Computed values

Formula & Space group & Theory & Result \\
\hline
Ba2MnGaO5 & Imma & r²SCAN+U & density 6.02 g/cm³; energy above competing phases 44 meV/atom; states at Fermi level 0.08 per eV per atom \\
Cs2CuIrBr6 & Fm-3m & r²SCAN+rVV10 & density 5.94 g/cm³; energy above competing phases 72 meV/atom; cohesive energy 3.24 eV/atom \\